Q: What does r2SCAN+rVV10 give for Cs₂Np₂VSe₆ [#12]?
A: The valence band edge splitting ΔEv between spin channels is 1.10 eV and the onset of opposite-spin states above the bottom of the conduction band is 1.02 eV.

Task: estimate the r2SCAN+U result for Ba₄CrSn₃O₁₂ [#229].
Answer: valence band edge splitting ΔEv between spin channels 0.37 eV and onset of opposite-spin states above the bottom of the conduction band 1.72 eV

Q: What does r2SCAN+U give for TlNi3O6 [C2/m]?
A: The valence band edge splitting ΔEv between spin channels is 1.11 eV and the onset of opposite-spin states above the bottom of the conduction band is 0.66 eV.

Q: What does r2SCAN+U give for Na₂FeTcF₈ [#65]?
A: The valence band edge splitting ΔEv between spin channels is 1.17 eV and the onset of opposite-spin states above the bottom of the conduction band is 1.33 eV.